- AgCuO (space group No. 63): PET-OMat-S (machine-learned potential) (remark: doubtful: the cell and its end members may not have kept one structure) E$_{mix}$ (ref. Cu$_2$O and Ag$_2$O, both Cmcm) -72.86 meV per atom